First-principles data

We ran ωB97M(2)//PBE0-D3(BJ) on the gas-phase reaction Zr(CF3)(NMe2)3 → Zr(CF3)(NMe2)2 + NMe2 (remark: not checked against measurements; a species has a lower, rearranged form) and found that its DH_298 (bond dissociation enthalpy) is 389.4 kJ mol⁻¹.
We ran RPBE on a regular Ga-O bond near the interface of amorphous Al2O3 on β-Ga2O3(-201) (1.8 Å into the β-Ga2O3 from interface 1, total charge 0, reaction: Ga-O + H2 → Ga-H + H-O) (remark: one path at one site in one model; an end point may not be fully relaxed; not checked against measurements) and found that its saddle-point energy relative to the neutral site and H2 at infinite separation is 3.85 eV.
We ran binary-encounter-Bethe (BEB) theory on Hartree-Fock orbitals with an ωB97M-V threshold on gaseous SnH3(OiPr) (name: trihydrido(isopropoxo)tin) (remark: not checked against measurements) and found that its σ_max (total electron-impact ionization) is 14.3 Å² and its electron energy at the peak of the ionisation cross section is 74 eV.
We ran r2SCAN + harmonic transition-state theory on F hopping between interstitial positions in intermetallic OsAl [Pm-3m] (under 1 bar of F2, as if the solution stayed dilute and no compound formed) (remark: not checked against measurements) and found that its log₁₀[Φ/(atoms m⁻¹ s⁻¹)] at 100 °C is -3.6, its log₁₀[Φ/(atoms m⁻¹ s⁻¹)] at 400 °C is 6.2 and its log₁₀[Φ/(atoms m⁻¹ s⁻¹)] at 800 °C is 10.8.
When an O atom (bonded to 2 In and 1 Zn; 2.83 Å from the defect) at interstitial H (charge -1; as H on metal; nearest metals In at 2.0 Å, In at 2.0 Å, Zn at 2.8 Å, In at 2.9 Å and In at 3.8 Å) in amorphous indium zinc oxide with an atomic In:Zn ratio of 1:1 is calculated with LAK on r2SCAN geometries (remark: such values missed their lab check; a learned potential made the glass; usually not the lowest form at this charge), the ¹⁷O quadrupole coupling C_Q (eQV_zz/h) is 4.39 MHz.
We ran r2SCAN meta-GGA on the (110) surface of fluorite AuAl2 with one N adatom per cell (153 Å² surface cell) (remark: the bare face reconstructs in this cell) and found that its d_Al-N (mean, added atom–substrate bonds) is 1.82 Å.
We ran optB88-vdW//rev-vdW-DF2 on PF3/RuSi(110), CsCl-type, Ru/Si-terminated surface (0.97 nm² cell) (remark: not checked against measurements) and found that its ΔE_ads per adsorbate (mean, 1.0 nm^-2, negative = exothermic) is -1.53 eV, its ΔE_ads per adsorbate (mean, 2.1 nm^-2, negative = exothermic) is -1.54 eV, its ΔE_ads per adsorbate (mean, 3.1 nm^-2, negative = exothermic) is -1.53 eV, its ΔE_ads per adsorbate (mean, 4.1 nm^-2, negative = exothermic) is -1.51 eV, its ΔE_ads per adsorbate (mean, 5.1 nm^-2, negative = exothermic) is -1.25 eV and its ΔE_ads per adsorbate (mean, 6.2 nm^-2, negative = exothermic) is -0.92 eV.
When the gas-phase ion-pair formation e⁻ + TiCp(NMe2) → Ti(NMe2)⁺ + Cp⁻ + e⁻ is calculated with PBE0-D3(BJ)//ωB97X-D3(BJ) (remark: not checked against measurements), the thermodynamic threshold (T = 0 K) is 8.42 eV.
We ran scalar-relativistic MP2 on an isolated Na⁰–Sn⁰ atom pair (lowest electronic state found, classical scattering by the repulsive part of the potential, by centre-of-mass energy) (remark: not checked against measurements) and found that its cross section for momentum transfer at an energy of 100 eV is 3.61 Å², its cross section for momentum transfer at an energy of 300 eV is 2.18 Å², its cross section for momentum transfer at an energy of 1000 eV is 1.06 Å² and its cross section for momentum transfer at an energy of 3000 eV is 0.502 Å².
We ran RPBE//r2SCAN+rVV10 on the reaction N-H* + Hf(OtBu)4 → N-Hf(OtBu)3* + tBuOH (first ligand exchange) on β-Si3N4(0001) bearing 6.0 NH2 groups and 6.0 NH groups per nm² (1.50 nm² cell) (remark: not checked against measurements) and found that its pre-reaction adsorption energy, negative when bound is 0.91 eV, its reaction energy from separated reactants to separated products is 1.24 eV, its energy change from the separated reactants to the separated products, at the energetically preferred site found is 1.51 eV, its E_rxn with the gaseous product still adsorbed, relative to the separated reactants is 2.39 eV and its desorption energy of the gaseous product is -1.15 eV.
We ran PBEsol ΔSCF on HSE06 geometries on an O atom (bonded to 1 Si at 1.61 Å and 1 Al at 1.72 Å with an angle of 122°; 4.0 Å from the defect's centre; 0.8 Å into the amorphous SiO2 from the interface) at interstitial H (charge -1; 0.3 Å into the amorphous SiO2 from the interface) in a stack of amorphous Al2O3 on an amorphous SiO2 substrate (remark: atoms' shifts narrowly missed their lab check; one small model of the interface; includes a wider rearrangement of the stack; atoms move off their sites; not converged with the cell's size) and found that its E_B(O 1s, with defect) − E_B(O 1s, same atom without defect) is -1.27 eV and its contribution of initial-state effects to the oxygen 1s XPS shift compared with the same atom without the defect is -1.27 eV.
When Ti_Si-V_Si pair in pentatitanium trisilicide [P63/mcm] is calculated with r2SCAN meta-GGA (remark: this method missed its lab check on diffusion in compounds; uses lower magnetic states in which it wasn't relaxed), the defect formation energy (effective), E_f^eff, for the on-stoichiometry crystal at 300 °C is 3.45 eV.
We ran harmonic transition-state theory on optB88-vdW//rev-vdW-DF2 on the reaction NBN* → BN* + N* on Ru(0001) (remark: the same calculation in rev-vdW-DF2 missed its lab check on barriers) and found that its lg(k_fwd/s⁻¹) at 200 °C is 0.7, its lg(k_fwd/s⁻¹) at 300 °C is 2.9, its lg(k_fwd/s⁻¹) at 400 °C is 4.4 and its log10 of the reverse rate constant in s⁻¹ at 300 °C, per site at unit coverages is -0.5.
When an O atom (bonded to 1 Ti at 1.80 Å and 2 Hf at 2.10 to 2.50 Å; 2.8 Å from the defect's centre; 1.9 Å into the amorphous HfO2 from the electrode's outer plane) at O on N's site (in the electrode's outer plane) in a stack of sandwich of non-crystalline HfO2 between TiN(001) slabs (oxygen content raised by 5.2 atoms per nm²) is calculated with r2SCAN meta-GGA (remark: one small model of the interface; the stack has a lower, rebuilt form), the q_Bader(O) in the ground state is -1.19 e and the electron gain Δn at the core-hole site (bands within ~1 eV of E_F) is 0.00.
We ran PBEsol on rescaled r2SCAN geometries on interstitial O in V [Im-3m] (most stable site, O next to 6 V, O taken from H2O with release of H2) (remark: the same calculation in r2SCAN missed its lab check on heats of solution; run without spin, though r2SCAN would give the crystal moments) and found that its E_sol (no ZPE) is -1.94 eV and its solution energy E_sol with r²SCAN ZPE is -2.14 eV.
We ran r2SCAN meta-GGA on an In atom (bonded to 5 O; 3.39 Å from the defect) at an O vacancy holding two H (charge +2; as one H on metal and a hydroxyl; the missing O was bonded to 2 Ga and 2 Zn; nearest metals Ga at 1.8 Å, Ga at 1.9 Å, Zn at 2.6 Å, Zn at 3.4 Å and Zn at 3.6 Å) in amorphous InGaZnO4 of low density (5.24 g/cm³) (remark: not checked against measurements; a learned potential made the glass; includes a lasting rearrangement of the glass; without the cell's charged background, about 0.2 eV higher per unit of positive charge; with the core hole its sign may differ) and found that its ΔE_B(In 1s, initial state) with respect to the pristine-film In average is 0.00 eV and its In 1s binding energy shift in the initial-state approximation, relative to the same atom without the defect is 0.21 eV.